DFT results

Tl<sub>2</sub>SrNpF<sub>8</sub> (Pmmm) by r2SCAN+U -> saturation magnetization 0.16 T
KLiZrTe3 (P21/m) by r2SCAN+rVV10 -> nearest-neighbour Li–Te distance 2.71 Å, nearest-neighbour Zr–Te distance 2.83 Å, nearest-neighbour K–Te distance 3.49 Å